Simulation summary

β-MoB (ε_biax = +3.6% in the (100) plane) was studied in DFT-HSE06, where its softest optical mode frequency at q = 0 (negative if unstable) equals 179.5 1/cm.
BaCd2N2 (P-3m1, #164) was studied in BEEF-vdW, where its softest optical mode frequency at q = 0 (negative if unstable) equals 81.56 1/cm.
Within DFT-r2SCAN, Li4AgCl5 (R3m) (-2% uniaxial strain along [1-100]) is found to have a softest optical mode frequency at q = 0 (negative if unstable) of 18.41 1/cm, a mean clamped-ion dielectric constant of 2.623 and a direction-averaged n(0) of 1.620.
Within DFT-PBEsol, ordered Sn0.1Ge0.3Si0.6 (Imm2, #44) ((100) biaxial strain, ε_∥ = +3%, ε_⊥ = 0) is found to have a softest optical mode frequency at q = 0 (negative if unstable) of 55.58 1/cm.
Within PET-OMat-S+D3(BJ) (machine-learned potential), ZrTeSe4 (C2/m) is found to have a softest optical mode frequency at q = 0 (negative if unstable) of 42.42 1/cm.
Within HISS, Ga4PN2Sb (Pm, #6) is found to have a softest optical mode frequency at q = 0 (negative if unstable) of 74.22 1/cm.
Within MACE-MPA-0 (machine-learned potential), ScRh3 (P63/mmc, #194) is found to have a softest optical mode frequency at q = 0 (negative if unstable) of 85.91 1/cm.
Within DFT-PBEsol, CaCl2-type PtO2 (-4.5% axial strain in the [001] direction) is found to have a softest optical mode frequency at q = 0 (negative if unstable) of 178.2 1/cm.